DFT results

When antipolar orthorhombic (Pbca) ZrO2 (clamped to the polar phase's (111) plane at +2% biaxial strain, in its own lowest orientation) is calculated with r2SCAN+rVV10, the V per cation is 34.52 Å3 and the average in-plane stress (positive = tensile, negative = compressive) is 8.0 GPa. When Al-doped polar orthorhombic HfO2 (Pca2₁) with Al on 6.25% of cation sites and charge-compensating vacancies on 1.56% of O sites (in-plane lattice fixed to the polar phase's (111) plane at +1% biaxial strain, most stable orientation of this phase, one Hf30Al2O63 special quasirandom structure) is calculated with r2SCAN+rVV10, the V per cation is 33.15 Å3 and the average in-plane stress (positive = tensile, negative = compressive) is 2.7 GPa. When monoclinic (P21/c) HfO2 with Ca on 3.12% of the cation sites and compensating vacancies on 1.56% of the O sites (clamped to the polar phase's (111) plane at +1% biaxial strain, in its own lowest orientation, one quasi-random Hf31CaO63 cell) is calculated with r2SCAN+rVV10, the V per cation is 32.90 Å3 and the average in-plane stress (positive = tensile, negative = compressive) is -5.6 GPa. When Ge-doped polar orthorhombic (Pca2_1) ZrO2 with Ge on 6.25% of the cation sites and uncompensated vacancies on 3.12% of the O sites (fully relaxed at zero stress, one Zr30Ge2O62 special quasirandom structure, uniform switching path that exchanges the polar and spacer layers) is calculated with r2SCAN+rVV10, the volume per cation at the transition state is 34.12 Å3 and the calculated energy band gap (at the transition state) is 2.80 eV. We ran r2SCAN+rVV10 on ZrO2, tetragonal, S.G. P42/nmc, cation sites 6.25% Ca and 6.25% W (stress-free, Zr28Ca2W2O64 SQS supercell, one configuration) and found that its V per cation is 34.01 Å3. We ran r2SCAN+rVV10 on cubic rocksalt (B1) GaN doped with titanium on 12.5% of the cation sites, charge-balanced by vacancies on 4.17% of the cation sites (stress-free, Ga40Ti6N48 SQS supercell, one configuration) and found that its V per cation is 18.74 Å3. When Gd-doped wurtzite Al0.67Sc0.33N with Gd on 12.5% of cation sites (stress-free, Al26Sc16Gd6N48 SQS supercell, one configuration) is calculated with r2SCAN+rVV10, the V per cation is 24.74 Å3, the unit-cell c/a ratio is 1.497 and the ⟨u⟩ is 0.4027. We ran r2SCAN+rVV10 on Al,Sc-codoped polar orthorhombic (Pca2_1) ZrO2 with Al on 6.25% and Sc on 6.25% of the cation sites and compensating vacancies on 3.12% of the O sites (stress-free, Zr28Al2Sc2O62 SQS supercell, one configuration) (remark: a more distorted form of the stress-free polar phase is lower) and found that its V per cation is 33.64 Å3 and its mean displacement of the anions along the polar axis from the cubic fluorite positions is 0.206 Å.